Simulation summary

Calculations on the recoil ejection of NH4 from the surface of aminated monoclinic HfO2(001), with 3.8 bridging NH2 and 3.8 bridging OH per nm², then modified (added HCl: 5.7 per nm²) (kick along the outward normal to the group NH4 as a whole, which has no covalent bonds to the surface and whose N lies 0.54 Å below the highest atom, 1.06 nm² cell at 0 K, one trajectory after a recoil of 1.122 eV, the departing fragment being the kicked atoms with any ligands that hung on them, less any that have broken away) with r2SCAN molecular dynamics (remark: may be off, as the trajectory didn't conserve energy well) yield a kinetic energy of the departing fragment along the normal (at 14.8 fs) of 1.00 eV, a kinetic energy of the departing fragment along the normal (at 31.3 fs) of 0.77 eV, a kinetic energy of the departing fragment along the normal (at 50.8 fs) of 0.52 eV, a kinetic energy of the departing fragment along the normal (at 74.8 fs) of 0.29 eV, a kinetic energy of the departing fragment along the normal (at 104.8 fs) of 0.27 eV and a kinetic energy of the departing fragment along the normal (at 136.3 fs) of 0.19 eV.